| Formula | Case | Method | Remark | Result |
|---|---|---|---|---|
| molybdenum (110) surface with adsorbed CH2CHCH2 | cell cross-section 1.12 nm^2 | r2SCAN+rVV10//rev-vdW-DF2 | - | average formation energy per adsorbate at a coverage of 0.9 nm⁻², relative to gas-phase CH4 and H2 1.22 eV; average formation energy per adsorbate at a coverage of 1.8 nm⁻², relative to gas-phase CH4 and H2 1.22 eV; average formation energy per adsorbate at a coverage of 2.7 nm⁻², relative to gas-phase CH4 and H2 1.24 eV; average formation energy per adsorbate at a coverage of 3.6 nm⁻², relative to gas-phase CH4 and H2 1.43 eV; average formation energy per adsorbate at a coverage of 4.5 nm⁻², relative to gas-phase CH4 and H2 1.83 eV; average formation energy per adsorbate at a coverage of 5.3 nm⁻², relative to gas-phase CH4 and H2 2.27 eV |
| layer of adsorbed N(CH3)2 on Si/Ti-terminated C54-phase TiSi2(131) (lattice parameters a < b < c) | cell cross-section 1.11 nm^2 | r2SCAN+rVV10//rev-vdW-DF2 | not checked against measurements; a forced packing, past saturation | coverage-dependent average formation energy per adsorbate, θ = 6.3 nm⁻², relative to CH4, NH3 and H2 in the gas phase 1.85 eV |
| an adlayer of Cp on Al-terminated θ-CuAl2(001) | 1.46 nm² cell | optB88-vdW//rev-vdW-DF2 | not checked against measurements | average formation energy per adsorbate at a coverage of 0.7 nm⁻², relative to gas-phase CH4 and H2 4.93 eV; average formation energy per adsorbate at a coverage of 1.4 nm⁻², relative to gas-phase CH4 and H2 4.93 eV; average formation energy per adsorbate at a coverage of 2.1 nm⁻², relative to gas-phase CH4 and H2 4.90 eV; average formation energy per adsorbate at a coverage of 2.7 nm⁻², relative to gas-phase CH4 and H2 4.86 eV; average formation energy per adsorbate at a coverage of 3.4 nm⁻², relative to gas-phase CH4 and H2 5.16 eV; average formation energy per adsorbate at a coverage of 4.1 nm⁻², relative to gas-phase CH4 and H2 5.31 eV |
| iridium (111) surface with adsorbed CH3C | cell cross-section 1.03 nm^2 | optB88-vdW//rev-vdW-DF2 | a forced packing, past saturation | average formation energy per adsorbate at a coverage of 10.7 nm⁻², relative to gas-phase CH4 and H2 1.61 eV; average formation energy per adsorbate at a coverage of 11.6 nm⁻², relative to gas-phase CH4 and H2 1.90 eV |
| tungsten (110) surface with adsorbed SiCl | cell cross-section 1.14 nm^2 | optB88-vdW//rev-vdW-DF2 | - | coverage-dependent average formation energy per adsorbate, θ = 0.9 nm⁻², relative to SiH4, HCl and H2 in the gas phase -2.49 eV; coverage-dependent average formation energy per adsorbate, θ = 3.5 nm⁻², relative to SiH4, HCl and H2 in the gas phase -2.57 eV; coverage-dependent average formation energy per adsorbate, θ = 5.3 nm⁻², relative to SiH4, HCl and H2 in the gas phase -2.50 eV; coverage-dependent average formation energy per adsorbate, θ = 7.0 nm⁻², relative to SiH4, HCl and H2 in the gas phase -2.46 eV; coverage-dependent average formation energy per adsorbate, θ = 8.8 nm⁻², relative to SiH4, HCl and H2 in the gas phase -2.27 eV; coverage-dependent average formation energy per adsorbate, θ = 10.5 nm⁻², relative to SiH4, HCl and H2 in the gas phase -2.11 eV |
| layer of P adatoms on the (111) surface of NiSi with mixed Ni-Si termination | cell cross-section 1.16 nm^2 | optB88-vdW//rev-vdW-DF2 | not checked against measurements | average formation energy per adsorbate at a coverage of 0.9 nm⁻², relative to gas-phase PH3 and H2 -1.12 eV; average formation energy per adsorbate at a coverage of 2.6 nm⁻², relative to gas-phase PH3 and H2 -1.08 eV; average formation energy per adsorbate at a coverage of 5.2 nm⁻², relative to gas-phase PH3 and H2 -0.90 eV; average formation energy per adsorbate at a coverage of 7.8 nm⁻², relative to gas-phase PH3 and H2 -0.73 eV; average formation energy per adsorbate at a coverage of 10.4 nm⁻², relative to gas-phase PH3 and H2 -0.56 eV; average formation energy per adsorbate at a coverage of 13.0 nm⁻², relative to gas-phase PH3 and H2 -0.48 eV |
| atomic Al adlayer on Ru(0001) | cell cross-section 1.02 nm^2 | RPBE//rev-vdW-DF2 | not checked against measurements | mean formation energy per adsorbate at 1.0 per nm², against Al(s) -0.51 eV; mean formation energy per adsorbate at 9.8 per nm², against Al(s) -0.96 eV; mean formation energy per adsorbate at 11.8 per nm², against Al(s) -0.96 eV; mean formation energy per adsorbate at 13.8 per nm², against Al(s) -0.92 eV; mean formation energy per adsorbate at 15.7 per nm², against Al(s) -0.84 eV |
| adlayer of EtCp on Si-terminated CoSi2(111) | cell cross-section 1.12 nm^2 | rev-vdW-DF2 | not checked against measurements | average formation energy per adsorbate at a coverage of 0.9 nm⁻², relative to gas-phase CH4 and H2 6.31 eV; average formation energy per adsorbate at a coverage of 1.8 nm⁻², relative to gas-phase CH4 and H2 6.40 eV; average formation energy per adsorbate at a coverage of 2.7 nm⁻², relative to gas-phase CH4 and H2 6.42 eV; average formation energy per adsorbate at a coverage of 3.6 nm⁻², relative to gas-phase CH4 and H2 6.64 eV |
| adsorbed layer of CHC on Al-terminated Al3Ti(110) | cell cross-section 1.4 nm^2 | RPBE//rev-vdW-DF2 | not checked against measurements; the surface itself rearranges; may be far too high, as forms that rebuild the surface were set aside | average formation energy per adsorbate at a coverage of 8.6 nm⁻², relative to gas-phase CH4 and H2 3.90 eV; average formation energy per adsorbate at a coverage of 11.4 nm⁻², relative to gas-phase CH4 and H2 4.07 eV |
| an adlayer of CH3C on Mo/Si-terminated tetragonal MoSi2(110) | 1.25 nm² cell | optB88-vdW//rev-vdW-DF2 | not checked against measurements; the surface itself rearranges; at best metastable in rev-vdW-DF2; a forced packing, past saturation | average formation energy per adsorbate at a coverage of 11.2 nm⁻², relative to gas-phase CH4 and H2 2.67 eV |
| adsorbed layer of CN on Si-terminated NiSi2(111) | cell cross-section 1.15 nm^2 | r2SCAN+rVV10//rev-vdW-DF2 | not checked against measurements | coverage-dependent average formation energy per adsorbate, θ = 0.9 nm⁻², relative to CH4, NH3 and H2 in the gas phase 2.86 eV; coverage-dependent average formation energy per adsorbate, θ = 3.5 nm⁻², relative to CH4, NH3 and H2 in the gas phase 3.00 eV; coverage-dependent average formation energy per adsorbate, θ = 5.2 nm⁻², relative to CH4, NH3 and H2 in the gas phase 3.06 eV; coverage-dependent average formation energy per adsorbate, θ = 7.8 nm⁻², relative to CH4, NH3 and H2 in the gas phase 3.13 eV |
| SiH3/δ-Ni2Si(100), Ni-terminated surface (lattice constants c > a > b) | cell cross-section 1.05 nm^2 | r2SCAN+rVV10//rev-vdW-DF2 | not checked against measurements; at best metastable in rev-vdW-DF2 | average formation energy per adsorbate at a coverage of 6.7 nm⁻², relative to gas-phase SiH4 and H2 -1.07 eV |
| an adlayer of atomic Br on Si-terminated HfSi(210) (axes b < c < a) | 1.07 nm² cell | r2SCAN+rVV10//rev-vdW-DF2 | not checked against measurements | average formation energy per adsorbate with respect to Br2 gas, 0.9 adsorbates/nm² -2.43 eV; average formation energy per adsorbate with respect to Br2 gas, 1.9 adsorbates/nm² -2.41 eV; average formation energy per adsorbate with respect to Br2 gas, 2.8 adsorbates/nm² -2.37 eV; average formation energy per adsorbate with respect to Br2 gas, 3.7 adsorbates/nm² -2.35 eV; average formation energy per adsorbate with respect to Br2 gas, 5.6 adsorbates/nm² -2.21 eV; average formation energy per adsorbate with respect to Br2 gas, 6.5 adsorbates/nm² -2.14 eV |
| CN adsorbate layer on the Si termination of TiSi(210) (axis convention b < c < a) | cell cross-section 0.97 nm^2 | rev-vdW-DF2 | not checked against measurements; the surface itself rearranges; at best metastable in rev-vdW-DF2 | coverage-dependent average formation energy per adsorbate, θ = 11.3 nm⁻², relative to CH4, NH3 and H2 in the gas phase 2.91 eV |
| an adlayer of atomic Ni on Al/Ni-terminated NiAl(110) | 0.94 nm² cell | rev-vdW-DF2 | not checked against measurements; lies above a mixture of thinner and denser layers in rev-vdW-DF2; the program warned about an electronic state | mean formation energy per adsorbate at 10.7 per nm², against Ni(s) 0.41 eV; mean formation energy per adsorbate at 14.9 per nm², against Ni(s) 0.26 eV |
| atomic P adlayer on Rh(111) | cell cross-section 1.01 nm^2 | RPBE//rev-vdW-DF2 | the surface itself rearranges; lies above a mixture of thinner and denser layers in rev-vdW-DF2 | average formation energy per adsorbate at a coverage of 17.9 nm⁻², relative to gas-phase PH3 and H2 -0.41 eV |
| an adlayer of CH3CH(CH2)CH3 on Al/Rh-terminated RhAl(110) | 1.01 nm² cell | RPBE//rev-vdW-DF2 | not checked against measurements; lies above a mixture of thinner and denser layers in rev-vdW-DF2 | average formation energy per adsorbate at a coverage of 2.0 nm⁻², relative to gas-phase CH4 and H2 3.64 eV |
| adsorbed CN on Si-terminated PtSi(011), with lattice axes ordered b < a < c | cell cross-section 1.58 nm^2 | r2SCAN+rVV10//rev-vdW-DF2 | not checked against measurements | coverage-dependent average formation energy per adsorbate, θ = 0.6 nm⁻², relative to CH4, NH3 and H2 in the gas phase 2.50 eV; coverage-dependent average formation energy per adsorbate, θ = 2.5 nm⁻², relative to CH4, NH3 and H2 in the gas phase 2.55 eV; coverage-dependent average formation energy per adsorbate, θ = 5.1 nm⁻², relative to CH4, NH3 and H2 in the gas phase 2.63 eV; coverage-dependent average formation energy per adsorbate, θ = 10.1 nm⁻², relative to CH4, NH3 and H2 in the gas phase 3.19 eV |
| copper (111) surface with adsorbed CH3O | cell cross-section 0.9 nm^2 | r2SCAN+rVV10//rev-vdW-DF2 | - | coverage-dependent average formation energy per adsorbate, θ = 8.9 nm⁻², relative to CH4, H2O and H2 in the gas phase 1.02 eV; coverage-dependent average formation energy per adsorbate, θ = 10.0 nm⁻², relative to CH4, H2O and H2 in the gas phase 1.16 eV |
| CN on γ-phase TiAl(110) with Al termination | cell cross-section 1.37 nm^2 | r2SCAN+rVV10//rev-vdW-DF2 | not checked against measurements; the surface itself rearranges; the slab's lower magnetic state isn't used | coverage-dependent average formation energy per adsorbate, θ = 4.4 nm⁻², relative to CH4, NH3 and H2 in the gas phase 1.58 eV; coverage-dependent average formation energy per adsorbate, θ = 8.8 nm⁻², relative to CH4, NH3 and H2 in the gas phase 1.67 eV |
| an adlayer of Cp on Al/Ir-terminated IrAl(110) | 1.02 nm² cell | RPBE//rev-vdW-DF2 | not checked against measurements; a forced packing, past saturation | average formation energy per adsorbate at a coverage of 4.9 nm⁻², relative to gas-phase CH4 and H2 7.74 eV |
| atomic Ta adlayer on Al-terminated Al3Ta(110) | cell cross-section 1.4 nm^2 | r2SCAN+rVV10//rev-vdW-DF2 | not checked against measurements; lies above a mixture of thinner and denser layers in rev-vdW-DF2 | mean formation energy per adsorbate at 15.8 per nm², against Ta(s) 0.77 eV |
| (100) facet of RuAl, Al-terminated, with adsorbed Al atoms | cell cross-section 1.07 nm^2 | optB88-vdW//rev-vdW-DF2 | not checked against measurements; lies above a mixture of thinner and denser layers in rev-vdW-DF2 | mean formation energy per adsorbate at 3.7 per nm², against Al(s) 0.16 eV; mean formation energy per adsorbate at 5.6 per nm², against Al(s) 0.11 eV; mean formation energy per adsorbate at 7.4 per nm², against Al(s) 0.08 eV; mean formation energy per adsorbate at 9.3 per nm², against Al(s) 0.07 eV; mean formation energy per adsorbate at 11.2 per nm², against Al(s) 0.05 eV |
| an adlayer of iPr-amd on Ni(111) | 1.32 nm² cell, iPr-amd: N,N'-diisopropylacetamidinate | r2SCAN+rVV10//rev-vdW-DF2 | not checked against measurements; its magnetic state may differ from rev-vdW-DF2's | coverage-dependent average formation energy per adsorbate, θ = 2.3 nm⁻², relative to CH4, NH3 and H2 in the gas phase 6.78 eV |